formula	case	method	remark	⁷³Ge Fermi contact hyperfine interaction [MHz]	⁷³Ge dipolar hyperfine constant T (A∥ = a_iso + 2T) [MHz]
alpha-quartz germania	defect pair of an Al-for-Ge substitution and a Si-for-Ge substitution, charge 0, spin 1/2, about C1 symmetry, nucleus: Ge with 4 O at 1.73 to 1.75 Å, 3.72 Å from the atom with the most spin	DD-PBE0 on HSE06 geometries	HSE06, which gave the structure, may spread the hole too far; the isotropic part lacks core polarization	0.62	-0.05
alpha-germanium	Cu on a lattice site, at the measured lattice, charge -2, spin 1/2, about Cs symmetry, nucleus: Ge with 1 Cu at 2.30 Å and 3 Ge at 2.43 to 2.47 Å, 3.73 Å from the atom with the most spin, mean of 2 alike	DD-PBE0 on HSE06 geometries	probably depends on the cell's size; sensitive to the k-mesh; the isotropic part lacks core polarization	-15.8	-1.90